Simulation summary

With r²SCAN+rVV10+SOC, we obtain for trigonal Sn<sub>2</sub>TiTe<sub>6</sub> in P-3m1, #164 a near-Fermi-level density of states (DOS, window half-width ≈ 0.2 eV) of 0.389 states/eV per atom.
Calculations on trigonal SnTiSSe<sub>3</sub> in P3m1, #156 with sX-LDA yield a theoretical smallest direct gap of 0.835 eV.